Ba-Sr-Ca-Cu compound BaSrCa₂Cu (P4/mmm) by r²SCAN → shear modulus of elasticity 11.9 GPa, Young's modulus 29.4 GPa, Poisson's coefficient ν 0.23, density ρ 2.87 g/cm^3, bulk modulus −V(∂P/∂V) 18.4 GPa, AU 0.06